Task: estimate the r2SCAN+D4 result for α-hafnium nitride iodide (orbitals: Hf I N).
Answer: energy per unit area required to peel a layer from the bulk 10.9 meV/Å^2, relative Hf-s weight at the valence band edge of the isolated layer 0.0 %, proportion of hafnium d states at the valence-band edge of an isolated monolayer 0.0 %, relative I-s weight at the valence band edge of the isolated layer 0.0 %, I p contribution to the monolayer valence band maximum 78 % and relative N-s weight at the valence band edge of the isolated layer 0.0 %

Q: What does r2SCAN+rVV10 give for TlSbO3 (P-31c)?
A: The energy per unit area required to peel a layer from the bulk is 17.0 meV/Å^2.

Q: What does vdW-DF3-opt2 give for iridium(IV) oxide (P-3m1)?
A: The energy per unit area required to peel a layer from the bulk is 22.4 meV/Å^2.

Q: What does r2SCAN+rVV10 give for YOBr (R-3m)?
A: The energy per unit area required to peel a layer from the bulk is 13.9 meV/Å^2.

Q: What does rev-vdW-DF2 give for ScSeCl (P3m1)?
A: The energy per unit area required to peel a layer from the bulk is 15.6 meV/Å^2.